Within ωB97M-V//ωB97X-D3(BJ), gaseous ZnMe(PH3) (name: methyl(phosphine)zinc) (remark: not checked against measurements) is found to have a first adiabatic ionization energy of 5.27 eV.